DFT results

With r2SCAN+D3(BJ), we obtain for NbS3Se5Sn3 [P3m1, no. 156] (P = 1 GPa) a calculated energy band gap of 0.00 eV.

Calculations on MnCuZn6 [P4/mmm] (+3% biaxial strain in the (001) plane, other dimensions held) with OFR2 yield a magnetization M of 0.41 μB per atom.

Calculations on Fe3PtNi4 [C2/m] with PET-OMat-S (machine-learned potential) yield an E_form of -0.10 eV/atom.

Calculations on cubic O6Pb2ScTa (P = 12 GPa) with HSE06 yield a calculated minimum direct band gap of 3.655 eV and a directional harmonic mean hole mass ⟨1/m_h*⟩⁻¹ of 0.427 m_e.

With PET-OMat-S (machine-learned potential), we obtain for BiInPd4Sb2 [Cm, no. 8] (Cm atomic arrangement) a cell volume per atom of 21.5 Å^3/atom.

Calculations on Ba2Fe3O8Y [P4/mmm, no. 123] ((100) in-plane biaxial strain of -2.25%) with PBEsol (remark: doubtful) yield a cell volume per atom of 11.7 Å^3/atom.

With r2SCAN, we obtain for Ru4IrNiAl6 [P4mm] a N(E) within ~0.4 eV of E_F of 0.515 states/eV per atom.

With HSE06, we obtain for HgMg2SSe3Zn [Cm, no. 8] a length of lattice vector a of 8.329 angstrom, a b-axis length of 8.349 angstrom, a cell length c of 7.137 angstrom, a mass per unit volume of 4.794 g/cc, a mean distance to the closest neighbouring atom of 2.458 angstrom and a β (conventional cell) of 125.5 °.

Calculations on Fe4Hf3Ta [P4/mmm, no. 123] with r2SCAN yield an E_form of -0.10 eV/atom.

Calculations on Re2MoTe6 [P-6m2] with PBEsol+DMFT yield a calculated energy band gap of 0.00 eV.

Calculations on NdO6RuSr2 [Fm-3m, no. 225] with SevenNet-l3i5 (machine-learned potential) yield an elastic modulus C11 of 275.4 GPa, an elastic modulus C12 of 61.42 GPa and an elastic modulus C44 of -73.16 GPa.

Calculations on HfInRhRu [P-43m, no. 215] ((111) in-plane biaxial strain of -1.5%) with PBEsol yield an E_strained − E_unstrained of 9.451 meV atom⁻¹ and a mean in-plane normal stress in the tension-positive convention of -6.173 GPa.

Calculations on Cu2S4SiSr [I-4, no. 82] with r2SCAN yield a cell volume per atom of 21.2 Å^3/atom.

With r2SCAN, we obtain for CGeHfNb [P-3m1, no. 164] ((11-20) in-plane biaxial strain of -1.2%) a cell volume per atom of 14.8 Å^3/atom.

Calculations on Cd5S4Se [I4/m, no. 87] (under uniaxial strain of +2% in the [001] direction, other dimensions fixed) with HSE06 yield a calculated minimum direct band gap of 1.267 eV and a median energy of optical excitations of 5.276 eV.

Calculations on PdTa4 [Fmmm, no. 69] with r2SCAN yield a length of lattice vector a of 3.416 angstrom, a b-axis length of 4.549 angstrom, a cell length c of 22.37 angstrom, a mass per unit volume of 15.86 g/cc and a mean distance to the closest neighbouring atom of 2.783 angstrom.

Calculations on Au2PbSb [P4/mmm] with rMS-RPBEl yield a cell volume per atom of 24.1 Å^3/atom.

With PBEsol, we obtain for RbLiPb2S3 [Cm] a mean Rb-site bond distance (CN = 4) of 3.183 angstrom.

With HSE06+BSE, we obtain for Br2GaI [C2/m, no. 12] (P = 6 GPa) an exciton binding energy (lowest direct state) of 0.589 eV and a refractive index n at 589 nm with electron-hole interaction of 2.403.

Calculations on C4H11NO2Se [Pmn21, no. 31] (at the lattice parameters of C4H11NO2S) with HSE06+D3 yield a calculated minimum direct band gap of 5.808 eV and a directional harmonic mean hole mass ⟨1/m_h*⟩⁻¹ of 1.284 m_e.

With PET-OMat-S (machine-learned potential), we obtain for Sc4FeZnAlGa [R3m] (remark: without LO-TO splitting) an ω_max(Γ) of 307 cm⁻¹.

With HSEsol, we obtain for AlLuSe4Zn [I-4, no. 82] (P = 2 GPa) a calculated energy band gap of 2.67 eV.

Calculations on InBiNb2O8 [I-4] with HSE06 yield a cell volume per atom of 12.4 Å^3/atom.

Calculations on Hf3NiRh2 [P4/mmm] with MACE-MPA-0 (machine-learned potential) yield a cell volume per atom of 17.0 Å^3/atom.